Calculated properties

GeBi2Te4, 2D sheet, +1% in-plane biaxial strain by PBE -> IP 5.20 eV
Bi3SbSe6, 2D sheet, uniaxial strain of -1% in the sheet plane, transverse to the shortest primitive vector by PBEsol -> IP 5.77 eV
bismuth sulphide, 2D sheet, at the lattice parameters of Bi2Se3 by r2SCAN -> IP 6.75 eV
BiSb3S6, sheet by AM05 -> IP 5.75 eV
HfTiS2Se2, sheet by PBE -> IP 5.50 eV
hafnium nitride iodide, 2D sheet by PBE -> IP 5.05 eV
ordered GeSe0.5Te0.5, 2D sheet, +1.5% in-plane biaxial strain by r2SCAN+rVV10 -> IP 4.55 eV
BiSbSeTe2, 2D sheet by PBEsol (remark: doubtful) -> IP 5.01 eV
ScSbSTe2, sheet by LDA (remark: doubtful) -> IP 5.69 eV
PbSb2Te4, sheet by r2SCAN -> IP 5.27 eV
SnBiSbTe4, 2D sheet by PBE -> IP 5.06 eV
As4Se3S3, sheet, +2% uniaxial strain along a shortest lattice vector, other dimensions held by PBE (remark: doubtful) -> IP 5.67 eV
WSeTe, 2D sheet by WC (remark: doubtful) -> IP 5.33 eV
ordered Hf0.5Zr0.5Se2, 2D sheet by PBE -> IP 5.59 eV
ordered GaSe0.5S0.5, 2D sheet, -1% in-plane biaxial strain by PBE (remark: doubtful) -> IP 6.18 eV
InSbSeTe2, 2D sheet, +3% in-plane biaxial strain by HSE06@PBE (remark: doubtful) -> IP 5.81 eV
germanium(II) selenide, 2D sheet by r2SCAN -> IP 4.19 eV
ordered SiAs0.5P0.5, 2D sheet, -2% in-plane biaxial strain by HSE06@PBE -> IP 5.86 eV
BiSbTe3, 2D sheet by PBE+D3(BJ) -> IP 5.08 eV
ordered SnPtS2Te1.5Se0.5, 2D sheet by PBE (remark: doubtful) -> IP 4.65 eV
MoSeTe, sheet by PBEsol -> IP 5.07 eV
GeSb2Se4, 2D sheet by LDA (remark: doubtful) -> IP 5.75 eV
BiSbSe3, 2D sheet by PBE+D3(BJ) -> IP 5.57 eV
CdPbO2, sheet, -1% biaxial strain in its plane by MS2 (remark: doubtful) -> IP 4.02 eV